| Crystal | Case | Functional | Remark | Segregation energy from a substitutional site in bulk Al3Sc (negative if bound) [eV] |
|---|---|---|---|---|
| Al₃Sc (L12, Cu3Au structure type), Σ5 (210)[001] symmetric tilt GB, Co on Al site | substituting on the most open Al site, one solute atom per 1.12 nm² | DFT (r2SCAN) | not checked against measurements | -0.93 |